* imidazole adsorbed on bare Ru(0001), non-dissociative adsorption, θ = 0.99 nm⁻²: vdW-DF2 shortest interfacial N-Ru bond, adsorbate N to substrate Ru 2.24 Å